Computed values

orthorhombic RbVS3 (Cmc2_1, #36)
functional: r2SCAN+rVV10
distance to the next valence band: 0.17 eV

tetragonal LiHgPS4 (I-4, #82)
functional: r²SCAN
distance to the next valence band: 0.42 eV

rhombohedral Rb3AuTe2 (R-3c, #167)
functional: r2SCAN+rVV10
distance to the next valence band: 0.00 eV

orthorhombic HgBeTe2 (Pmc2_1, #26)
functional: r2SCAN+rVV10
distance to the next valence band: 0.25 eV

tetragonal MgZrN2 (I4_1/amd, #141)
functional: r²SCAN
distance to the next valence band: 0.00 eV

Hf7ZrO16 (P-1)
functional: r²SCAN
distance to the next valence band: 0.07 eV

orthorhombic Ca5Ge2As6 (Pbam, #55)
functional: r²SCAN
distance to the next valence band: 0.00 eV

CsKHfS3 (C2/c)
functional: r2SCAN+rVV10
distance to the next valence band: 0.08 eV

triclinic C14H13IN2O3 (P-1, #2)
functional: r2SCAN+rVV10
distance to the next valence band: 0.04 eV

TlAuBr2Cl2 (C2/c)
functional: r2SCAN+rVV10
distance to the next valence band: 0.00 eV

NaCa2GaF8 (Cmmm)
functional: r²SCAN
distance to the next valence band: 0.00 eV

monoclinic K2S2O5 (P2_1/m, #11)
functional: r²SCAN
distance to the next valence band: 0.03 eV

monoclinic NaH3As2O7 (C2/m, #12)
functional: r²SCAN
distance to the next valence band: 0.01 eV

monoclinic Rb3Pm2DyTe6 (C2/m, #12)
functional: r2SCAN+rVV10
distance to the next valence band: 0.00 eV

tetragonal NaBa2CuO4 (P4/mmm, #123)
functional: r²SCAN
distance to the next valence band: 0.22 eV

Sr2CdAsP (Cmc21)
functional: r2SCAN+rVV10
distance to the next valence band: 0.12 eV